Computed values

| formula | symmetry | case | theory | remark | result |
|---|---|---|---|---|---|
| ReMoSe4 | - | sheet | LDA | - | mean density of states in a window of roughly ±0.2 eV centred on E_F 0.423 states/eV per atom |
| HfVO4 | P-4m2 | - | MACE-MPA-0 (machine-learned potential) | without LO-TO splitting | top zone-centre optical mode 638 cm-1 |